Simulation summary

transition-state theory on r2SCAN+rVV10 (no better than guessing on published processes) gives the initial uptake of tricarbonyl(2,3-dimethylbutadiene)ruthenium with no inhibitor on bare C54-TiSi2(001) versus methylated amorphous SiO2 (a model of SiOCH), with 2.8 Si-CH3 and 1.4 OH per nm² (precursor partial pressure 10 Pa) (remark: this method missed its lab check on sticking probabilities; first steps on ideal surfaces, not a film's selectivity; one patch of a glass that a learned potential made; the slab has a lower form; the slab may have a lower form; this approach missed its lab check on selectivity; uptake on SiOCH may be too low; uptake on TiSi2(001) may be too high) a log10(rate on TiSi$_{2}$(001) / rate on SiOCH) at 150 °C of 13.3.